Calculated properties

We ran r²SCAN+rVV10 on orthorhombic Ca₂TmInSe₅ (Cmc2₁) and found that its volume is 25.4 Å³ per atom.